Formula, Space group, Case, Theory, Result
Ag2HgGeSeTe3(0 1 0) surface, Cm, thickness t = 8.9 Å, vdW-DF2, electron affinity (EA) 4.68 eV
Mn3Ga2Al2(1 0 0) surface, C2/m, thickness t = 12.1 Å, r2SCAN meta-GGA, average nearest-neighbour interatomic distance 2.607 angstrom; geometric slab thickness excluding atomic radii 11.49 angstrom; minimum nearest-neighbour distance 2.551 angstrom